Computed values

Calculations on the CH2C(O)CHC(CH)O* + O* → CH2C(O)CHC(C)O* + OH* step on the (10-11) surface of Ru with RPBE//rev-vdW-DF2 yield an activation barrier with respect to the separately adsorbed reactants of 1.38 eV.

Calculations on a surface Ir atom (bonded to H and 9 Ir, and to C of the adsorbate; level with the adsorbate-free surface's top heavy atom; one of 2 alike) beside reacted SiMe3(NHSiMe3) (split into C4H13NSi2 (on Ir) and 2 × CH3 (on Ir)) on uncovered (111) face of iridium (adsorption density 0.98 nm⁻²) with r2SCAN ΔSCF on r2SCAN+rVV10 geometries (remark: its lab check passed, but had no case like this; other products may be lower) yield an Ir 4f7/2 BE (vs. E_F, one-point calibration to experiment) of 60.86 eV, a ΔE_B(Ir 4f7/2) relative to the substrate line of 0.05 eV, an initial-state part of BE(Ir 4f7/2) − BE(substrate Ir 4f7/2) of -0.10 eV and an Ir 4f7/2 XPS shift due to final-state effects, measured from the substrate's own peak of 0.15 eV.

Calculations on the point defect Hf_i in diamond cubic Si (charge +1, spin 3/2, about Td symmetry, nucleus: Si with 4 Si at 2.35 to 2.36 Å, 6.1 Å from the atom with the most spin, mean of 24 alike) with r2SCAN on HSE06 geometries (remark: the isotropic part lacks core polarization) yield a Si-29 contact hyperfine constant of -2.79 MHz and a b(²⁹Si) (A∥ = a + 2b) of -0.33 MHz.

Calculations on an isolated pair of neutral Co and W atoms (lowest electronic state found, relative to the separate atoms) with scalar-relativistic Hartree-Fock (remark: not checked against measurements) yield an interaction potential at an internuclear distance of 0.7 Å of 704.2 eV, an interaction potential at an internuclear distance of 0.8 Å of 391.8 eV and an interaction potential at an internuclear distance of 0.9 Å of 226.7 eV.

With rev-vdW-DF2, we obtain for SiBrCl adsorbed on Si-terminated C54-TiSi2(111) (remark: this method missed its lab check; some starts fell apart, so it may be short-lived) an energy of formation from HCl(g), SiH4(g), HBr(g) and H2(g) of -2.21 eV.

Calculations on the initial uptake of tricarbonyl(trimethylenemethane)ruthenium after the inhibitor (dimethylamino)trimethylsilane (100 Pa; a full layer wherever it stays) on clean Ru(0001) surface versus an a-SiO2 surface with 4.1 OH groups per nm² (at 10 Pa precursor) with transition-state theory on optB88-vdW//r2SCAN+rVV10 (no better than guessing on published processes) (remark: r2SCAN+rVV10 missed its lab check on sticking probabilities; first steps on ideal surfaces, not a film's selectivity; one patch of a glass that a learned potential made; the limits are for a further step that takes 1 s or no time; the reference surface relaxed to a lower form; the slab has a lower form; this approach missed its lab check on selectivity; uptake on Ru(0001) is rough; uptake on SiO2 is rough) yield a lower bound on the orders of magnitude by which uptake is faster on Ru(0001) than on SiO2 at 150 °C of 17.7, a lower bound on the orders of magnitude by which uptake is faster on Ru(0001) than on SiO2 at 250 °C of 14.3, an upper limit of the common logarithm of the uptake rate on Ru(0001) divided by that on SiO2, 150 °C of 22.2 and an upper limit of the common logarithm of the uptake rate on Ru(0001) divided by that on SiO2, 250 °C of 19.0.

Calculations on the gas-phase reaction TiPh(OMe)3 → Ti(OMe)3 + Ph with a collision-limit estimate on r2SCAN-D4//PBE0-D3(BJ) (remark: not checked against measurements) yield an upper-bound log10 k(p→∞) at 200 °C, with k in s⁻¹ of -10.2, an upper-bound log10 k(p→∞) at 300 °C, with k in s⁻¹ of -4.8 and an upper-bound log10 k(p→∞) at 400 °C, with k in s⁻¹ of -1.0.

Calculations on the point defect Cu_Al in tetragonal Al3Ru2 (I4/mmm) (Al 2a site) with r²SCAN yield an Ω_rel (supercell size: 245 sites) of -1.1 Å3, a shortest defect–Ru distance of 2.64 Å and a net atomic charge of the Cu defect atom from Bader analysis of 0.04 e.

Calculations on a lone Mo adatom on the Zn-alloyed Co(0001) surface, with Zn in 25% of top-layer sites with r2SCAN+rVV10 (remark: not checked against measurements; the added element's arrangement is assumed) yield an activation energy for adatom hopping along the easiest direction of 0.608 eV and an energy barrier for the exchange mechanism with a surface atom of 1.215 eV.

Calculations on the H_i–Al_Hf pair in monoclinic HfO2 (overall spin moment 1 μB when the defect charge is -1, 0 μB when it is -2, metastable arrangement when it is -1) with DD-r2SCAN (remark: one charge is never the lowest (negative U); it has rearranged away from the named sites; such values missed their lab check) yield a Franck–Condon energy E_FC in final charge state -1, from the ground-state geometry of initial charge state -2 of 1.73 eV and a Franck–Condon energy E_FC in final charge state -2, from the ground-state geometry of initial charge state -1 of 2.03 eV.

Calculations on H interstitial in amorphous In-Ga-Zn-O (In:Ga:Zn = 3:2:1) (174-atom model no. 1, E_F = E_CBM, chemical potential from ½H2) with HSE06 (relaxed in HSE06) (remark: a learned potential made the glass; the activation energy is too high, to judge by measurements) yield a formation energy of the most stable site plus percolation barrier for migration, charge +1 of 0.19 eV.

Calculations on a neutral N atom interacting with a neutral Ge atom in vacuum (lowest electronic state found, relative to the separated-atom limit) with scalar-relativistic PBE0 (remark: not checked against measurements) yield an interaction potential at an internuclear distance of 0.9 Å of 54.24 eV, an interaction potential at an internuclear distance of 1 Å of 30.96 eV, an interaction potential at an internuclear distance of 1.1 Å of 16.18 eV, an interaction potential at an internuclear distance of 1.2 Å of 7.062 eV, an interaction potential at an internuclear distance of 1.3 Å of 1.656 eV and an interaction potential at an internuclear distance of 1.4 Å of -1.365 eV.

Calculations on the splitting of adsorbed SiBrCl3 into adsorbed SiCl3 and one bromine adatom on the silicon-terminated (210) face of TiSi (axis lengths b < c < a) with rev-vdW-DF2 yield a TS Si···Br distance (bond cleavage) of 2.31 Å, a magnitude of the imaginary frequency at the transition state in the rigid-slab approximation of 74 cm^-1, a total net Bader charge of the adsorbed species in the TS geometry of -0.18 e and a ZPVE correction to the forward barrier height of -0.02 eV.

Calculations on the gas-phase silylation TS for PtCl2(CO)2 + SiH4 → Pt(SiH3)Cl(CO)2 + HCl (reaction step 1 of 2 on the singlet potential energy surface) with ωB97X-D3(BJ) yield a magnitude of the imaginary wavenumber of 195 cm^-1, a r(Pt–H) for the extra bond linking the two reactants of 1.75 Å, a MBO(Pt–H) for the additional bond between reactants 1 and 2 of 0.29 and a Hirshfeld partial charge summed over the first reactant's atoms of -0.03 e.

With ωB97X-D3(BJ), we obtain for the gas-phase reaction between WOCl4 and N2H4 yielding the addition product W(NH2NH)(OH)Cl4 a ΔS‡(298 K, 1 bar) relative to separated reactants on the singlet surface of -184.3 J/(mol K) and a vibrational zero-point component of Δ‡H on the singlet PES referenced to the separated reactants of -1.8 kJ/mol.

Calculations on (cyclopentadienyl)tris(dimethylamido)hafnium adsorbed on a full inhibitor layer of pyrrole (bound by pyrrole → C4H4N* + ½ H2; 4.0 per nm²) on clean (111) facet of Cu (lateral cell area: 1.48 nm²) with rev-vdW-DF2//r2SCAN+rVV10 (remark: not checked against measurements) yield a molecular adsorption energy (negative if bound) of -0.82 eV.

With r²SCAN, we obtain for an O atom (bonded to 4 In; 3.11 Å from the defect) at interstitial H (charge +1; as a hydroxyl; nearest metals In at 2.4 Å, In at 2.6 Å, In at 2.7 Å, Zn at 2.7 Å and In at 3.1 Å) in a-InGaZnO (In:Ga:Zn = 4:1:1) (remark: not checked against measurements; a learned potential made the glass; without the cell's charged background, about 0.2 eV higher per unit of positive charge; with the core hole its sign may differ) a ΔE_B(O 1s, initial state) with respect to the pristine-film O average of -0.15 eV and an initial-state oxygen 1s core-electron binding energy minus that of the same atom without the defect of 0.13 eV.

Calculations on the reaction cyclo[C(CH2CH3)(SiCl)CHCHCHCH]* → (EtCp)* + SiCl* on Ni/Si-terminated NiSi(111) with RPBE//rev-vdW-DF2 (remark: the surface itself rearranges) yield an E_TS − E_IS, with the adsorbed reactant as initial state of 0.66 eV.

With HSE06 on r2SCAN geometries, we obtain for an O atom (bonded to 3 In and 1 Zn; 3.05 Å from the defect) at interstitial H (charge -1; as a hydroxyl; nearest metals Ga at 2.4 Å, Zn at 2.5 Å, Ga at 2.6 Å, Zn at 2.6 Å and Zn at 3.0 Å) in underdense amorphous InGaZnO4 of density 5.24 g/cm³ (remark: such values missed their lab check; a learned potential made the glass; metals trap two of the electrons, and in HSE06 such forms are almost never as stable as charge +1; includes a lasting rearrangement of the glass) a ¹⁷O NMR quadrupolar coupling parameter C_Q of 1.70 MHz.

With r²SCAN, we obtain for the point defect P_Ga in alpha-GaN (charge +2, C3v symmetry, local vibrational mode: the highest of 5, 2-fold degenerate) an ω_harm of 800 cm^-1.

Calculations on (La, Cl) co-doped anatase TiO2 (2 La_Ti + 2 Cl_O in 8 f.u.) (lowest in energy of the arrangements tried, relaxed to σ_ij = 0, P-1 space group, ideal anatase frame with a ≤ b, one domain, fixed-strain response at 0 K) with LDA (remark: the same calculation in r2SCAN+rVV10 missed its lab check; the anatase cell is probably only metastable; the anatase cell is partly reconstructed) yield a b-axis relative permittivity between −1 and +1 MV/cm of 20.6, a field-induced polarization along b at 1 MV/cm of 1.74 μC/cm2 and a W_st (1 MV/cm, E ∥ b) of 0.87 J/cm³.

Calculations on gaseous BHFCl (name: chlorofluoroborane) with ωB97M-V//ωB97X-D3(BJ) (remark: the ion is at best metastable) yield a boron 2p content of the orbital containing the added electron in the relaxed negative ion of 57 %, a boron 2s content of the orbital containing the added electron in the relaxed negative ion of 13 %, a chlorine 3p content of the orbital containing the added electron in the relaxed negative ion of 9 %, a fluorine 2p content of the orbital containing the added electron in the relaxed negative ion of 7 %, an added-electron orbital character not attributable to occupied free-atom shells (geometry-optimized anion) of 12 % and an RMS radius of the excess-electron orbital in the relaxed anion of 1.9 Å.

Calculations on the Al3Sc(111)/O-terminated α-quartz SiO2(0001) coincidence interface with Ti substituted on Al sites (0.87 nm² of interface per solute atom, surface cell ratio 3:4, relative rotation 30°, residual SiO2 strain 1.7% / 1.7%) with r²SCAN (remark: not checked against measurements; an idealized interface, with no sites tried inside the SiO2; the partner has distorted; a lower structure may exist) yield an energy change on moving the solute from a substitutional site in bulk Al3Sc to the most stable segregation site of -0.65 eV.

Calculations on the reaction AlH3(NMe3) → AlH3* + NMe3 (AlH3(NMe3) = trihydrido(trimethylamine)aluminium) on amorphous Si3N4 with 4.3 NH2 and 4.3 NH per nm² (1.16 nm² cell) with r2SCAN+rVV10 (remark: not checked against measurements; its edge-sharing tetrahedra may be unusually reactive; one patch of a glass that a learned potential made; the slab has a lower form) yield a ΔE, separated reactants → adsorbed products of -0.88 eV, an energy of the separated products relative to the separated reactants of -0.30 eV and an E_des of the gaseous product of 0.58 eV.

Calculations on the Na adatom defect in free-standing monolayer InSe with rev-vdW-DF2 (remark: a shallow level, mostly set by the cell's size; depends on the cell's size; such values missed their lab check) yield an ε(+1/0) − E_v of 1.12 eV, an E_c − ε(+1/0) of 0.35 eV and a CTL (+1/0) w.r.t. vacuum of -5.04 eV.

Calculations on an O atom (bonded to 2 In, 1 Ga and 1 Zn; to 1 In, 1 Ga and 1 Zn without the defect; 2.81 Å from the defect) at an O vacancy (charge 0; the missing O was bonded to 1 In, 1 Ga and 1 Zn; nearest metals Ga at 1.5 Å, Zn at 1.7 Å, In at 2.4 Å, Zn at 3.2 Å and In at 3.7 Å) in amorphous In-Ga-Zn oxide (In:Ga:Zn = 5:1:6) with LAK on r2SCAN geometries (remark: such values missed their lab check; a learned potential made the glass) yield a ¹⁷O NMR quadrupolar coupling parameter C_Q of -3.26 MHz.

Calculations on (110) cleavage with H occupying interstitial sites on the fracture plane in cubic InP (F-43m) (4.05 H/nm² (1 per primitive 2D cell) in the cleavage plane, charge-neutral cell, interlayer spacing of 2.09 Å at the cut, both faces terminated by In and P) with r²SCAN (remark: not checked against measurements) yield a relaxed ΔW_sep per H atom (bulk-to-surface E_seg, negative if embrittling) of -1.31 eV, a relative change in relaxed cleavage energy compared with the pristine crystal of -59.0 % and an ideal work of separation to form two relaxed surfaces of 0.589 J/m2.

Calculations on the aqueous conversion of [Zn(C3H5NO2S)(H2O)2] (distorted trigonal bipyramidal, singlet, ligand bound by 1 amine N, 1 carboxyl O and 1 thiol S) to [Zn(C3H5NO2S)(H2O)4] (octahedral, singlet, ligand bound by 1 amine N and 1 thiol S) (balanced by liquid water; ligand, in any protonation state: L-cysteinate) with r2SCAN-D4/SMD//B3LYP-D4 with no outer waters (remark: not checked against measurements) yield a standard Gibbs free energy change at 25 °C of 8.4 kJ/mol.

Calculations on the perovskite polymorph of BaSnO3 ((111) epitaxial film at a biaxial misfit strain of +2%, R-3c phase, pseudocubic axes chosen so that a ≤ b ≤ c) with PBEsol (remark: not checked against measurements; functionals give different space groups) yield an a of 4.160 Å, a cell length b of 4.160 Å, a c of 4.160 Å, a V/f.u. of 71.93 Å3, a mean bridging-anion bond angle between neighbouring octahedra of 171.4 deg and a max. cell-angle deviation from 90° of 1.2 deg.

With r²SCAN, we obtain for a Zn atom (bonded to 4 O; 3.72 Å from the defect) at an O vacancy holding one H (charge -1; as H on metal; the missing O was bonded to 2 Ga and 2 Zn; nearest metals Ga at 1.8 Å, Ga at 2.2 Å, Zn at 2.4 Å, Zn at 2.6 Å and Zn at 2.9 Å) in a-InGaZnO (In:Ga:Zn = 1:3:6) (remark: such values missed their lab check; a learned potential made the glass; metals trap two of the electrons, and in HSE06 such forms are almost never as stable as charge +1) a ⁶⁷Zn quadrupolar coupling constant C_Q of 18.5 MHz and an EFG asymmetry parameter η of 0.74.

Calculations on a C atom (bonded to 2 H, C and Ru; one of 2 alike) of intact adsorbed tricarbonyl(2,3-dimethylbutadiene)ruthenium on bare W(110) (coverage 0.88 per nm²) with PBEsol ΔSCF on r2SCAN+rVV10 geometries (remark: its lab check passed, but had no case like this; at best metastable, as a reacted form is lower) yield a C 1s BE (vs. E_F, one-point calibration to experiment) of 283.81 eV.

With ωB97M-V/SMD//B3LYP-D4, we obtain for the second intermediate in the aqueous oxidation of the Ge-Si bond of Ge(SiH3)(OH)2-SiH3 (a cluster model of SiGe) by HO2⁻ (3 further explicit waters, etchant at 1 mol/L, multistep oxidation; at this point: with the bond whole) a WBI of the Ge–Si bond to the leaving group of 0.84, an IAO net charge q(Ge) of the central atom of 0.76 e and an IAO-derived partial atomic charge on the Si being displaced of 0.59 e.